Calculated properties

cubic Ni3Al (Pm-3m, No. 221), Br in an interstitial position (Br_i), at 1 bar Br2, assuming no compound formation by r2SCAN (remark: not checked against measurements; run without spin, though r2SCAN would give the crystal moments; the small cell strains the interstitial, raising its energy) → log10 of the solubility in Br atoms per host atom (100 °C) -83.8, log10 of the solubility in Br atoms per host atom (400 °C) -48.7, log10 of the solubility in Br atoms per host atom (800 °C) -32.4
W (Pm-3n), Br trapped at a vacancy, the lowest of the inequivalent W sites, vacancies in equilibrium, under 1 bar of Br2, if no compound forms by RPBE on rescaled r2SCAN geometries (remark: not checked against measurements) → log10 of the solubility in Br atoms per host atom (100 °C) -74.4, log10 of the solubility in Br atoms per host atom (400 °C) -43.1, log10 of the solubility in Br atoms per host atom (800 °C) -28.5
trigonal Ta2N (P-31m, No. 162), Br in an interstitial position (Br_i), at 1 bar Br2, assuming no compound formation by r2SCAN+rVV10 on rescaled r2SCAN geometries (remark: not checked against measurements; the lowest interstitial has a host atom off its site, which may take a high barrier to reach; in the undisturbed crystal it would dissolve less, bind to vacancies more strongly and perhaps move faster; the small cell strains the interstitial, raising its energy) → log10 of the solubility in Br atoms per host atom (100 °C) -105.9, log10 of the solubility in Br atoms per host atom (400 °C) -60.9, log10 of the solubility in Br atoms per host atom (800 °C) -40.0
Pt (Fm-3m), interstitial Br, under 1 bar of Br2, if no compound forms by r2SCAN (remark: not checked against measurements; run without spin, though r2SCAN would give the crystal moments; the small cell strains the interstitial, raising its energy) → log10 of the solubility in Br atoms per host atom (100 °C) -96.5, log10 of the solubility in Br atoms per host atom (400 °C) -55.7, log10 of the solubility in Br atoms per host atom (800 °C) -36.8
orthorhombic TiSi (Pnma, No. 62), Br in an interstitial position (Br_i), Br on the Si site with the host atom pushed off it, p(Br2) = 1 bar, assuming no compound formation by r2SCAN+rVV10 on rescaled r2SCAN geometries (remark: not checked against measurements; the lowest interstitial has a host atom off its site, which may take a high barrier to reach; in the undisturbed crystal it would dissolve less, bind to vacancies more strongly and perhaps move faster; the small cell strains the interstitial, raising its energy) → log10 of the solubility in Br atoms per host atom (100 °C) -91.7, log10 of the solubility in Br atoms per host atom (400 °C) -53.0, log10 of the solubility in Br atoms per host atom (800 °C) -34.9
Al (Fm-3m), interstitial Br, under 1 bar of Br2, if no compound forms by RPBE on rescaled r2SCAN geometries (remark: not checked against measurements; the small cell strains the interstitial, raising its energy) → log10 of the solubility in Br atoms per host atom (100 °C) -65.7, log10 of the solubility in Br atoms per host atom (400 °C) -38.4, log10 of the solubility in Br atoms per host atom (800 °C) -25.7